Simulation summary

r2SCAN run on IrSrF6 (#2) finished: elastic constant (C45) = 5.3 GPa, elastic constant (C46) = 4.2 GPa, elastic constant (C56) = 10.0 GPa
r²SCAN+rVV10 run on CuCaCs2Cl6 (#139) finished: calculated least direct gap = 0.63 eV